{"formula": "V_O+NH near the interface of amorphous HfO2 on amorphous InGa3Zn2O8", "case": "within non-crystalline HfO2, 0.2 Å from interface no. 1", "xc": "TASK", "remark": "one site in one model; shallow levels aren't counted; the passivant doesn't stay bonded at the defect; includes a wider rearrangement of the stack; a more oxidized form may be more stable", "stable charge state at the a-InGa3Zn2O8 VBM [e]": 6}